Calculated properties

TASK predicts that interstitial O near the interface of amorphous Al2O3 on bixbyite In2O3(001) (2.7 Å into the amorphous Al2O3 from interface 2, bonded to 1 Al + 1 In + 1 O at charge +2, bonded to 3 Al at charge -2) (remark: one site in one model; one charge is only metastable; the glass itself may hold the carrier; its depth differs with its charge; the same calculation in HSE06 missed its lab check) has a +1/0 thermodynamic transition level with respect to the VBM of bixbyite In2O3 of 0.33 eV.